First-principles data

- (H3C)3Si-CF3 (CF2 elimination): OrbMol (a learned potential, on PBE0 structures) activation energy barrier 1.665 eV, ΔE_rxn 0.761 eV
- O2 on a Rh monolayer on Ru(0001) with 1/4 ML of preadsorbed O: r²SCAN (our DFT code) O2 dissociation barrier height 0.00 eV, O2 adsorption energy (dissociative) -2.71 eV, work function of the surface before the arrival of O2 5.45 eV
- Σ13(510) grain boundary in Mo with a vacancy at the tight site: PET-MAD (a learned potential, grain ang: 20, relaxed ang: 14) E_seg per defect -2.65 eV, grain boundary energy 1.67 J/m², grain boundary expansion 0.153 angstrom
- oxygen on a monolayer of Ni on Pt(111) at -2% strain: PET-MAD (a learned potential) ΔE_ads(O, θ = 1/4 ML) -4.38 eV, adsorption energy of oxygen on increasing the coverage from 1/4 to 1/2 ML -3.75 eV, differential adsorption energy of oxygen on going from 1/2 to 1 monolayer -2.41 eV, ν⊥(O) at 1/4 ML 464 1/cm
- Σ17(410) boundary in cobalt with one F atom inserted in cavity 1 and another in cavity 3: PET-OMATPES (a learned potential, grain ang: 16, relaxed ang: 12) E_seg per defect -2.50 eV, grain boundary energy -1.72 J/m², grain boundary expansion 1.03 angstrom
- a Σ5(310) grain boundary in Cu: PET-MAD (a learned potential, grain ang: 18, relaxed ang: 12) grain boundary expansion 0.282 angstrom
- chemisorbed O on 1 ML Li/Mo(110): PET-MAD (a learned potential) ΔE_ads(O, θ = 1/4 ML) -5.92 eV, adsorption energy of oxygen on increasing the coverage from 1/4 to 1/2 ML -5.59 eV, differential adsorption energy of oxygen on going from 1/2 to 1 monolayer -4.56 eV, ν⊥(O) at 1/4 ML 357 1/cm
- Si hopping along Si⁰-Si²⁺-CH2(for O) at a Si(001)/SiO2 interface, model B (entry 46: Si-Si 2.34 Å, Si-O-Si 150°) at +1.4% strain: PET-MAD (a learned potential) E_final − E_initial for the jump -0.0581 eV, migration barrier 0.505 eV
- oxygen on a monolayer of Pd on Ru(0001), after 1 L of O2 at 450 K: kinetic Monte Carlo on the mean of r²SCAN and BEEF-vdW oxygen coverage 0.00 ML
- insertion reaction of CHF with the H3C–SiCl3 σ bond: OrbMol (a learned potential, on PBE0 structures) insertion barrier ΔE‡ 5.97 kJ/mol, E(products) − E(reactants) -317.93 kJ/mol, singlet–triplet gap of the inserting species 65.71 kJ/mol
- sample 1 of the contact of amorphous Ti0.50Si0.50 on silicon with Si replaced by Se at plane 2, site 1 (4 Si neighbours): r²SCAN (our DFT code, unrelaxed) impurity segregation energy from the bulk -1.06 eV, change in n-type Schottky barrier height -0.272 eV
- (10-11) grain boundary in Ru with O substituted at the small-volume site: LDA (SIESTA, on a learned potential's structure, single-ζ) specific resistance γR 0.5334 fΩ m²
- As for Si in plane 1 (site 1, with 2 Ge and 2 Si as neighbours) at a contact of amorphous Ti0.33(Si,Ge)0.67 on Si0.5Ge0.5, sample 2: a tunnelling model on HSE06 + spin-orbit coupling log₁₀(ρc in Ω·cm²) -8.85
- S in a void of the film (site 3, with 3 Ti, 1 Ge and 3 Si as neighbours) at a contact of amorphous Ti0.50(Si,Ge)0.50 on Si0.5Ge0.5, sample 10: r²SCAN (our DFT code, unrelaxed) impurity segregation energy from the bulk 2.37 eV, change in n-type Schottky barrier height -0.022 eV
- Al_Si in the film at the a-Ti0.50Si0.50/Si interface (sample 6, site 1, neighbors: 2 Ti, 4 Si): r²SCAN (VASP, relaxed) impurity segregation energy from the bulk -1.20 eV, change in n-type Schottky barrier height 0.108 eV, added volume ΔV from the dopant 3.25 Å³
- oxygen on Pd(111) at -1.5% strain: BEEF-vdW (VASP, free layers: 2, k points: 12, layers: 6) ΔE_ads(O, θ = 1/4 ML) -1.03 eV, work function shift at 1/4 ML coverage 0.63 eV
- atomic oxygen on the Re monolayer supported on Pd/Pt(111): r²SCAN (VASP) ΔE_ads(O, θ = 1/4 ML) -3.74 eV, adsorption energy of oxygen on increasing the coverage from 1/4 to 1/2 ML -3.49 eV
- C-decorated (10-11) grain boundary of Ru (interstitial site no. 1): PET-MAD (a learned potential) E_seg per defect -0.456 eV, grain boundary expansion 0.437 angstrom
- B for Si in the film (site 7, with 4 Ti, 2 Ge and 2 Si as neighbours) at a contact of amorphous Ti0.33(Si,Ge)0.67 on Si0.5Ge0.5, sample 4: r²SCAN (VASP, relaxed) impurity segregation energy from the bulk -0.434 eV, change in n-type Schottky barrier height 0.0104 eV, added volume ΔV from the dopant -5.33 Å³
- B-doped W Σ5(310) grain boundary (interstitial site 1, 3× cell): LDA (SIESTA, on a learned potential's structure, single-ζ, transmission mesh ang: 220) specific resistance γR 1.048 fΩ m²
- insertion reaction of Al(OH) with the HOH2Si–SH σ bond: CCSD(T) at the basis limit E(separated reactants) − E(complex) 28.49 kJ/mol, insertion barrier ΔE‡ 77.67 kJ/mol, E(products) − E(reactants) -102.89 kJ/mol
- B_i in the a-Ti0.50Si0.50 layer of a contact to Si (site 3, coordination 1 Ti + 2 Si, sample 6): r²SCAN (VASP, unrelaxed) impurity segregation energy from the bulk 0.111 eV, change in n-type Schottky barrier height 0.0485 eV
- a Σ7(123) grain boundary in Cu with C in hole 1 and C for its tight atom: r²SCAN (our DFT code, on a learned potential's structure, mesh ang: 32) E_seg per defect -1.20 eV, grain boundary energy -0.635 J/m²
- S_Si in the film at the a-Ti0.50Si0.50/Si interface (wide sample 3, site 1, coordination: 2 Ti, 3 Si): a tunnelling model on r²SCAN (VASP, unrelaxed) log₁₀(ρc in Ω·cm²) -9.38
- O/Fe/Cu/Fe(110): r²SCAN (VASP) ΔE_ads(O, θ = 1/4 ML) -3.66 eV, adsorption energy of oxygen on increasing the coverage from 1/4 to 1/2 ML -2.24 eV, differential adsorption energy of oxygen on going from 1/2 to 1 monolayer -1.35 eV, ν⊥(O) at 1/4 ML 428 1/cm
- phosphorus diffusion via the Si³⁺-O-Si⁴⁺ path at a thick, rough Si(001)/SiO2 interface strained by +4.0% (model E, across site 7, Si-O-Si bond angle of 129°): HSE06 E_f (relative to the atom in c-Si) 1.97 eV, E_final − E_initial for the jump 0.325 eV, migration barrier 2.22 eV
- silicon diffusion step along Si³⁺–O–Si⁴⁺ at a -3.0% strained SiO2/Si(110) interface (model D, crossing no. 7, Si–O–Si bond angle of 127°): HSE06 (CP2K, on relaxed structures) E_final − E_initial for the jump -0.566 eV, migration barrier 0 eV
- Si hopping along Si¹⁺-O-Ge(for Si⁴⁺) at a Si(110)/SiO2 interface, model A (across 28: Si-O-Si 150°) at -0.1% strain: PET-MAD (a learned potential) E_f (relative to the atom in c-Si) 2.44 eV, E_final − E_initial for the jump -0.878 eV
- Si hopping along Si⁰-C(for Si³⁺)-O at a Si(111)/SiO2 interface, model A (entry 80: Si-Si 2.39 Å, Si-O-Si 152°) at +1.4% strain: PET-MAD (a learned potential) E_final − E_initial for the jump -0.171 eV, migration barrier 0.585 eV
- O/Ru(0001) (ε = +1%): PET-MAD (a learned potential) ΔE_ads(O, θ = 1/4 ML) -3.73 eV, adsorption energy of oxygen on increasing the coverage from 1/4 to 1/2 ML -3.43 eV, differential adsorption energy of oxygen on going from 1/2 to 1 monolayer -2.46 eV, ν⊥(O) at 1/4 ML 504 1/cm
- Si hopping along Si⁰-Pt(for Si³⁺)-O at a Si(110)/SiO2 interface, model G (entry 7: Si-Si 2.42 Å, Si-O-Si 128°) at +4.0% strain: PET-MAD (a learned potential) E_f (relative to the atom in c-Si) -5.03 eV, E_final − E_initial for the jump -0.845 eV
- oxygen on Au(111): r²SCAN (our DFT code) ΔE_ads(O, θ = 1/4 ML) -0.0843 eV, work function shift at 1/4 ML coverage 0.46 eV, ν⊥(O) at 1/4 ML 370 1/cm